Calculated properties

crystal, symmetry, method, formation enthalpy [eV/atom]
ordered BeSn0.5Ge0.5As2, #82, PET-OMat-S (machine-learned potential), -0.17
CoPt7Ge2, #8, hybrid DFT (HSE06), -0.38